Calculated properties

A (101) film of Ta3WMn2 (about 12 Å thick ({310} on the underlying cubic axes), with Cr for the outermost Mn) was studied in PBEsol, where its net magnetic moment μ equals 0.2 Bohr magnetons per atom.

Ag<sub>6</sub>GeSO<sub>8</sub> (I4<sub>1</sub>/amd) was studied in HSE06 (remark: doubtful), where its calculated maximum gap around the Fermi energy equals 0.802 eV.

Within BEEF-vdW, Y<sub>6</sub>CoNiTe<sub>2</sub> (Pm) (remark: doubtful: it includes the strain energy of another functional's geometry) is found to have an energy of mixing ΔE<sub>mix</sub> (reference states: Y<sub>3</sub>CoTe and Y<sub>3</sub>NiTe, both in space group P21/m) of 0.084 meV atom⁻¹.

Within HSE06, Rb<sub>2</sub>AgBr<sub>3</sub>Cl (Amm2) is found to have a ΔE<sub>f</sub> of -1.3 eV/atom.

The point defect Na<sub>Ag</sub> (site 1 of 2) in Ag<sub>3</sub>BiSe<sub>4</sub> (I-42m) (on 1 of 12 sublattice sites) was studied in PET-OMat-S (machine-learned potential), where its energy of substitution equals -1.3 eV.

Within HSE06+D3(BJ), ordered Sn<sub>0.6</sub>Ge<sub>0.4</sub>SSe (Cm) is found to have a calculated energy gap of 1.0 eV.

The point defect V<sub>Se</sub><sup>×</sup> in Cd<sub>6</sub>SSe<sub>2</sub>Te<sub>3</sub> (P-4m2) (24-atom simulation cell, with respect to the elemental phases) was studied in mBEEF (remark: doubtful: it includes the strain energy of another functional's geometry), where its defect formation energy equals 2.4 eV.

NbZnGa (P4/nmm) was studied in HISS, where its DOS near E<sub>F</sub> (about ±0.2 eV) equals 0.166 states/eV per atom.

The point defect Ta<sub>Te</sub> (3-fold site) in Ga<sub>2</sub>Te<sub>5</sub> (I4/m) (on 1 of 20 sublattice sites) was studied in LDA (remark: doubtful: it includes the strain energy of another functional's geometry), where its energy of substitution equals 3.3 eV.

Within r2SCAN, Pd<sub>7</sub>SeTe<sub>8</sub> (C2/m) (mid pair) is found to have a minimum Se–Se separation of 4.154 Å.

The point defect Ba<sub>Sr</sub> in Sr<sub>2</sub>Rh<sub>3</sub>Sn (R-3m) (on 1 of 8 sublattice sites) was studied in WC (remark: doubtful: it includes the strain energy of another functional's geometry), where its energy of substitution equals 0.3 eV.

The (110) surface of Ti<sub>8</sub>Nb (I4/mmm) (film 18.4 angstroms in thickness) was studied in r2SCAN, where its surface energy per unit area equals 1.8 J/m2.